Calculated properties

With r²SCAN on HSE06 geometries, we obtain for Si_Al–C_O in alpha-aluminium oxide [R-3c] (charge +2, spin 1/2, about C1 symmetry, nucleus: O with 4 Al at 1.83 to 1.99 Å, 2.51 Å from the atom with the most spin) a quadrupole coupling eQVzz/h of ¹⁷O of 2.40 MHz and a net spin on the atom (in its Voronoi cell) of 0.056 electrons.
Calculations on S_As–O_As in gallium(III) arsenide (charge +1, spin 1/2, about Cs symmetry, nucleus: Ga with 4 As at 2.45 Å, 4.08 Å from the atom with the most spin, mean of 2 alike) with r²SCAN on HSE06 geometries (remark: this charge is never the stable one; the isotropic part lacks core polarization; in a test radical the isotropic part was over 25% off the all-electron value) yield an isotropic ⁶⁹Ga hyperfine coupling a of 81.0 MHz and an axial ⁶⁹Ga hyperfine coupling b (A∥ = a + 2b) of 6.62 MHz.
Calculations on cubic zinc-blende Zn0.67Mg0.33O with 4.17% of the cations substituted by Sr (stress-free, one quasi-random Zn30Mg16Sr2O48 cell) with DFT (r2SCAN) (remark: not checked against measurements) yield an energy relative to the wurtzite phase of 29.2 meV per formula unit.
Calculations on Ag on Zn's site next to Si on Zn's site in wurtzite ZnO [P63mc] (in its lowest form at each charge) with DFT (r2SCAN) (remark: not checked against measurements) yield a lowest principal value of the elastic dipole (positive if it expands the crystal) (charge +2, Fermi level at the valence band top) of 3.2 eV, a middle principal value of the elastic dipole (positive if it expands the crystal) (charge +2, Fermi level at the valence band top) of 7.6 eV and a highest principal value of the elastic dipole (positive if it expands the crystal) (charge +2, Fermi level at the valence band top) of 10.7 eV.
Calculations on an adsorbed W monomer on Au(111) stretched biaxially by 1.5% with r²SCAN+rVV10 yield a distance to the nearest Au atom (at the easiest hop's saddle) of 2.56 Å, a height above the clean surface's outermost atom (at the easiest hop's saddle) of 1.76 Å, a Bader charge (at the easiest hop's saddle) of 0.73 e and a magnitude of its Hirshfeld spin moment (at the easiest hop's saddle) of 3.42 μB.
Calculations on the surface dissociation step SiCl2F2* + * → SiClF2* + Cl* on Co/Si-terminated CoSi2(110) with optB88-vdW//rev-vdW-DF2 (remark: the same calculation in rev-vdW-DF2 missed its lab check) yield an activation barrier from the adsorbed reactant of 0.61 eV and an energy of the transition state relative to the gas-phase reactant of 0.17 eV.
With hybrid DFT (HSE06), we obtain for Va_O–Ga_Hf in hafnium zirconate [Pc] (polar orthorhombic phase, Hf and Zr in alternate (001) planes, charge +2, spin 1/2, on the O site with 2 Hf and 1 Zr at a mean 2.11 Å, about C1 symmetry, nucleus: O with 2 Zr at 2.13 to 2.45 Å and 2 Hf at 2.18 to 2.25 Å, 2.79 Å from the atom with the most spin) a net p spin on the atom (in its PAW sphere) of 0.027 electrons.
With transition-state theory on HSE06-D3(BJ)//r²SCAN+rVV10, we obtain for the reaction B(C2H5)3(g) + NH2* → NH(B(C2H5)2)* + C2H6(g) (exchange with a surface group; the two bonds swap partners) at a surface In atom on otherwise H-terminated InN(0001) (H on three top atoms in four, a neighbouring In bears H, 1.30 nm² cell) (remark: not checked against measurements; the surface rearranged as it relaxed) a log10 of the rate constant of crossing the barrier in s⁻¹ (from an intermediate, 400 °C) of 3.1, a log10 of the rate constant of crossing the barrier in s⁻¹ (from an intermediate, 550 °C) of 4.9 and a log10 of the rate constant of crossing the barrier in s⁻¹ (from an intermediate, 700 °C) of 6.2.